DFT results

Cl_O defect in a-In-Ga-O (In/Ga = 1/5), site mean by HSE06 (relaxed in HSE06) (remark: a learned potential made the glass; not checked against measurements; a lower hop is often missed; one hop doesn't show how mobile it is; the sites that gave a value needn't be typical) → smallest single-hop migration energy barrier for Cl at charge +1 2.08 eV
oxygen interstitial (O_i) in amorphous In-Ga oxide with In:Ga = 1:1, site mean by DFT-r2SCAN (remark: a learned potential made the glass; not checked against measurements; it may sooner change its charge at most sites; a lower hop is often missed) → lowest single-hop barrier (charge 0, the O-O bond passes to another pair of O) 0.90 eV
hydrogen interstitial (H_i) in amorphous In-Sn oxide with In:Sn = 5:1, site mean by HISS (remark: a learned potential made the glass; not checked against measurements; in r2SCAN it would probably ionise first at most sites; a larger cell would probably lower r2SCAN's barrier at some sites) → lowest E_m for one H jump from metal to metal, charge -1 0.94 eV
an O vacancy in amorphous In-Zn oxide (In:Zn = 5:1), mean over 3 sites with 1 In + 2 Zn around the O site by DFT-HSE06 (remark: a learned potential made the glass; not checked against measurements) → minimum single-hop barrier for vacancy migration, q = +2 0.47 eV
oxygen vacancy in amorphous indium–niobium oxide (In:Nb atomic ratio 5:1), site mean by DD-PBE0 (remark: a learned potential made the glass; not checked against measurements; only 5 of 12 sites gave a value; in r2SCAN it would probably ionise first at most sites; a larger cell would probably lower r2SCAN's barrier at most sites) → minimum single-hop barrier for vacancy migration, q = 0 1.58 eV
interstitial H in amorphous In-Mg-Zn oxide (In:Mg:Zn = 3:1:2), mean over sites by HISS (remark: a learned potential made the glass; not checked against measurements; in r2SCAN it would probably ionise first at some sites) → lowest E_m for one H jump from metal to metal, charge -1 0.78 eV
interstitial H in amorphous In-Sn oxide (In:Sn = 9:1), mean over sites by HISS (remark: a learned potential made the glass; not checked against measurements; in r2SCAN it would probably ionise first at some sites; a larger cell would probably lower r2SCAN's barrier at some sites) → lowest E_m for one H jump from metal to metal, charge -1 0.78 eV